First-principles data

cubic Au$_{3}$AsSe$_{4}$ (space group P$\bar{4}$3m) was studied in BEEF-vdW (remark: without LO-TO splitting), where its maximum zone-center phonon frequency (no LO-TO splitting) equals 172 cm-1.
monoclinic Na$_{2}$AlNiO$_{4}$ (space group P2/m) was studied in HSE06 (remark: not the ground state), where its net magnetic moment μ equals 0.00 Bohr magnetons per atom.
rhombohedral CaCu$_{2}$Al (space group R$\bar{3}$m) was studied in PBEsol, where its volume equals 18.8 Å^3/atom.
Within PBEsol, UPd₅Al₂ (space group I4/mmm, No. 139) (+2.25% biaxial strain in the (110) plane) is found to have a net magnetic moment μ of 0.27 Bohr magnetons per atom.
Bi3PS3Te3 (space group Pm) was studied in rev-vdW-DF2, where its volume equals 28.4 Å^3/atom.
monoclinic C$_{10}$H$_{24}$P$_{2}$O$_{4}$ (space group C2/m) (-2% axial strain in the [001] direction) was studied in RS-DDH, where its calculated smallest valence-to-conduction band gap at the same k-point equals 7.092 eV.
Within r2SCAN, trigonal CsMnOsO$_{6}$ (space group P$\bar{3}$1m) is found to have a volume of 16.7 Å^3/atom.
tetragonal Sr$_{2}$ZnH$_{6}$ (space group I4/mmm) was studied in HSE06, where its calculated band gap E$_{g}$ equals 2.28 eV.
YSb2O4Cl (space group P4/mmm) was studied in SevenNet-l3i5 (machine-learned potential), where its single-crystal elastic constant C44 equals 17.58 GPa, its Poisson's ratio (Hill) equals 0.292, its polycrystalline longitudinal sound velocity equals 4.706 km/s, its transverse wave speed c$_{T}$ in a polycrystalline solid equals 2.550 km/s and its θ$_{D}$^el equals 336.2 K.
Experiment gives NiS2 (vaesite, Pa-3) a bulk modulus of 109 GPa (linear P-V fit to 4 GPa, static compression). trigonal NiS$_{2}$ (space group P$\bar{3}$m1) was studied in r²SCAN+D3(BJ), where its bulk modulus B$_{0}$ equals 61 GPa.
tetragonal BaAl$_{2}$SnO$_{6}$ (space group P4/mmm) was studied in optB88-vdW (remark: doubtful: it includes the strain energy of another functional's geometry), where its E$_{form}$ equals -2.58 eV per atom.
Within HSE06, orthorhombic KTe (space group Pbam) is found to have a ρ of 3.776 g/cm³, an average nearest-neighbor distance ⟨d$_{NN}$⟩ of 3.175 Å, an a of 5.678 Å, a b lattice parameter of 10.88 Å, a c of 4.747 Å and a mean K-site bond distance (CN = 11) of 3.705 Å.
Within MGGAC, monoclinic ordered MgHf$_{0.5}$Zr$_{0.5}$N$_{2}$ (space group P2/m) ((001) plane strained biaxially by +2%, remaining dimensions unchanged) (remark: doubtful) is found to have a CBM effective mass of 0.41 m_0.
rhombohedral LaClAt$_{2}$ (space group R3m) (+2% (0001) biaxial strain) was studied in HSE06+D3, where its volume equals 40.8 Å^3/atom.
IrNi7Ge4 (space group P-3m1) was studied in TASK, where its calculated band gap E$_{g}$ equals 0.00 eV.
Within PBEsol, monoclinic WNb$_{6}$ (space group C2/m) is found to have a volume of 17.1 Å^3/atom.